Simulation summary

Within PBEsol, ordered In₀.₂Ga₀.₈As (R3m) is found to have a lattice constant a of 4.061 Å, a lattice constant c of 49.86 Å, a density of 5.373 g/cm³, a mean distance to the nearest neighbour of 2.464 Å and a shortest distance between two atoms of 2.439 Å.